Compound & Case & Functional & Remark & Most negative segregation energy among the sites, from the most stable site in bulk Rh (negative = attractive) [eV] \\
\hline
Ni at the Σ5 (210)[001] symmetric tilt grain boundary in fcc Rh & 1.24 solute atoms per nm² & DFT-r2SCAN & this method missed its lab check & -0.19 \\